{"formula": "Ba2NiWO6", "sg": "Fm-3m", "xc": "rev-vdW-DF2", "spin moment of Ni [μB]": 1.55, "expt.": "ordered moment 2.3 μB (perovskite, for Ni, neutron diffraction)"}
{"formula": "Li3NiCoMnO6", "sg": "C2", "xc": "optB86b-vdW", "spin moment of Ni [μB]": 1.42, "spin moment of Mn [μB]": 2.42}